| crystal | symmetry | case | functional | result |
|---|---|---|---|---|
| RuPS | #14 | - | r²SCAN | isotope-pure κ_ph at T = 300 K, averaged over directions (BTE, r2SCAN) 42.28 W/(m K); four-phonon scattering rate of heat-carrying phonons normalized to their total rate at 300 K (Boltzmann equation, r2SCAN functional) 1 % |
| hexagonal trilithium antimonide | - | - | r²SCAN | isotope-pure κ_ph at T = 300 K, averaged over directions (BTE, r2SCAN) 2.88 W/(m K); four-phonon scattering rate of heat-carrying phonons normalized to their total rate at 300 K (Boltzmann equation, r2SCAN functional) 13 % |
| LiBa4Sb3O12 | Im-3m | - | r²SCAN | isotope-pure κ_ph at T = 300 K, averaged over directions (BTE, r2SCAN) 2.30 W/(m K); four-phonon scattering rate of heat-carrying phonons normalized to their total rate at 300 K (Boltzmann equation, r2SCAN functional) 18 % |
| 10H-zinc(II) sulfide | - | - | r²SCAN | isotope-pure κ_ph at T = 300 K, averaged over directions (BTE, r2SCAN) 29.73 W/(m K); four-phonon scattering rate of heat-carrying phonons normalized to their total rate at 300 K (Boltzmann equation, r2SCAN functional) 16 % |
| MgDy2O2Cl4 | #166 | temperature: 300 | r²SCAN+rVV10 | isotope-pure κ_ph at T = 300 K, averaged over directions (BTE, r2SCAN) 9.13 W/(m K); four-phonon scattering rate of heat-carrying phonons normalized to their total rate at 300 K (Boltzmann equation, r2SCAN functional) 7 %; κ-weighted median phonon MFP (r2SCAN, BTE, 300 K) 34.4 nm |
| MgTb6O6Cl8 | #164 | temperature: 300 | r²SCAN+rVV10 | isotope-pure κ_ph at T = 300 K, averaged over directions (BTE, r2SCAN) 10.79 W/(m K); four-phonon scattering rate of heat-carrying phonons normalized to their total rate at 300 K (Boltzmann equation, r2SCAN functional) 4 %; κ-weighted median phonon MFP (r2SCAN, BTE, 300 K) 42.7 nm |
| osmium ditelluride | #58 | - | r²SCAN | isotope-pure κ_ph at T = 300 K, averaged over directions (BTE, r2SCAN) 33.67 W/(m K); four-phonon scattering rate of heat-carrying phonons normalized to their total rate at 300 K (Boltzmann equation, r2SCAN functional) 5 % |
| ZrSrLi2F8 | #82 | - | r²SCAN | isotope-pure κ_ph at T = 300 K, averaged over directions (BTE, r2SCAN) 2.55 W/(m K); four-phonon scattering rate of heat-carrying phonons normalized to their total rate at 300 K (Boltzmann equation, r2SCAN functional) 10 % |
| lithium niobite (LiNbO2) | - | - | r²SCAN | isotope-pure κ_ph at T = 300 K, averaged over directions (BTE, r2SCAN) 20.48 W/(m K); four-phonon scattering rate of heat-carrying phonons normalized to their total rate at 300 K (Boltzmann equation, r2SCAN functional) 15 % |
| NaBC | #194 | - | r²SCAN | isotope-pure κ_ph at T = 300 K, averaged over directions (BTE, r2SCAN) 95.63 W/(m K); four-phonon scattering rate of heat-carrying phonons normalized to their total rate at 300 K (Boltzmann equation, r2SCAN functional) 10 %; bulk-normalised phonon thermal conductivity κ_ph/κ_ph,bulk at grain size d = 50 nm and T = 300 K (r2SCAN) 49 % |
| La4O4Se3 | #38 | - | r²SCAN | isotope-pure κ_ph at T = 300 K, averaged over directions (BTE, r2SCAN) 4.50 W/(m K); four-phonon scattering rate of heat-carrying phonons normalized to their total rate at 300 K (Boltzmann equation, r2SCAN functional) 5 % |
| CeRaN2 | #194 | - | r²SCAN | isotope-pure κ_ph at T = 300 K, averaged over directions (BTE, r2SCAN) 1.99 W/(m K); four-phonon scattering rate of heat-carrying phonons normalized to their total rate at 300 K (Boltzmann equation, r2SCAN functional) 13 % |